Calculated properties

Crystal	Space group	Case	Method	Remark	Result
parallel bilayer of MgCl2 on GaS midway between AbbA BcA and AbbA CaB stacking	-	stacking order: bottom → top, anions: uppercase, in-plane lattices: strained to match	LDA	not checked against measurements	energy relative to AbbA BcA stacking 10.11 meV per unit cell; interlayer spacing between the facing atomic planes 3.147 Å; electrostatic potential step (vacuum above minus below) 102.3 mV
gaseous ScCl2(OSiMe3)	-	name: dichloro(trimethylsiloxo)scandium	binary-encounter-Bethe (BEB) theory on Hartree-Fock orbitals with an ωB97M-V threshold	not checked against measurements	peak total electron-impact ionization cross section 22.1 Å²; electron energy at the peak of the ionization cross section 74 eV
interstitial oxygen near the interface between amorphous Al$_2$O$_3$ and monolayer MoS$_2$	-	d = 5.5 Å from interface 1 into a-Al$_2$O$_3$, first shell: 2 Al / 1 O (charge +1), 3 Al (charge -2)	HISS	one site in one model; a metastable level in HSE06; its depth differs with its charge; the same calculation in HSE06 missed its lab check	transition level above valence band of monolayer MoS2 (0/-1) 1.30 eV
hydroxylated monoclinic ZrO2(-111), with 4.5 bridging OH per nm²	-	C atom (bonded to 3 H and C) of intact adsorbed MeCHO, coverage 0.75 per nm²	r2SCAN ΔSCF on r2SCAN+rVV10 geometries	not checked against measurements; a bond of the surface opens	core-level C 1s binding-energy shift (relative to C bonded to 3 H and C in gaseous MeCHO) -1.58 eV; initial-state part of the C 1s shift (relative to C bonded to 3 H and C in gaseous MeCHO) -0.38 eV; final-state (screening) part of the C 1s shift (relative to C bonded to 3 H and C in gaseous MeCHO) -1.20 eV
TaF adsorbed on the Si-terminated TaSi$_2$(10$\bar{1}$2) surface precovered with 15.7 Si atoms/nm²	-	1.53 nm² surface supercell	r2SCAN+rVV10//rev-vdW-DF2	the same calculation in rev-vdW-DF2 missed its lab check on clean surfaces; the layer has a lower arrangement that the search missed; the layer is metastable	formation energy (against Ta(s), HF(g) and H2(g)) -2.45 eV
(2×1)-reconstructed Si(100) surface with one Si–OH and one Si–H per dimer, all Si–OH on the same side of the row	-	Ta atom (bonded to 5 F, and to O of the surface) of intact adsorbed TaF5, at a coverage of 0.85/nm²	r2SCAN ΔSCF on r2SCAN+rVV10 geometries	its lab check passed, but had no case like this; the surface is metastable, as it has a lower form; its calibration, in a metal, may not carry over; less sure, as electrons probably drifted into a level that the hole pulls down; less sure for a transition metal in a compound	core-level Ta 4f7/2 binding energy (from the vacuum level of the adsorbate-free surface, calibrated to one measured line) 32.22 eV
monoclinic HfO2	P21/c	Lu on Hf's site next to Ta on Hf's site, charge -1, spin 1/2, about C1 symmetry, nucleus: Ta with 7 O at 2.00 to 2.24 Å, part of the defect and with the most spin	r2SCAN on HSE06 geometries	transition-metal guests' couplings missed their lab check; the orbital term is left out, and may be large; the isotropic part lacks core polarization; in a test radical the isotropic part was over 25% off the all-electron value	axial ¹⁸¹Ta hyperfine coupling b (A∥ = a + 2b) -58.5 MHz
near-interface Si DB (three Si back bonds) with extra Cl in HfSiO$_4$/Si(001)	-	0.7 Å below the upper HfSiO$_4$/Si(001) interface (interface 1), in the Si	r2SCAN	one site in one model; the site was built around H, so may be tight; a lower structure may be missing; not checked against measurements	binding energy (positive if bound) relative to a free Cl atom (charge 0 before and after) 3.51 eV; binding energy (positive if bound) relative to a free Cl atom (Fermi level at the VBM of Si) 3.51 eV; binding energy (positive if bound) relative to a free Cl atom (Fermi level at mid-gap of Si) 3.51 eV; binding energy (positive if bound) relative to a free Cl atom (Fermi level at the CBM of Si) 3.43 eV